{"formula": "WMo3Te8", "sg": "Pmm2", "xc": "r²SCAN+rVV10", "remark": "doubtful", "CBM effective mass [m_0]": 0.51}